bare α-Al2O3(0001), surface Al atom (bonded to 3 O, and to O of the adsorbate; 0.3 Å above the adsorbate-free surface's top heavy atom) beside intact adsorbed MeOH, coverage 0.73 per nm² by PBEsol ΔSCF on r²SCAN+rVV10 geometries (remark: its calibration, in a metal, may not carry over) => Al 2p3/2 XPS peak position on a binding-energy scale zeroed at the adsorbate-free surface's vacuum level and calibrated with one measured line 78.53 eV
bare (110) face of NiAl, surface Al atom (bonded to 6 Ni and 4 Al, and to Cl of the adsorbate; 0.1 Å above the adsorbate-free surface's top heavy atom; one of 4 alike) beside intact adsorbed TaCl5, at a coverage of 1.08/nm² by r²SCAN ΔSCF on r²SCAN+rVV10 geometries (remark: its lab check passed, but had no case like this; its calibration, in a metal, may not carry over) => Al 2p3/2 BE (vs. EF, one-point calibration to experiment) 72.85 eV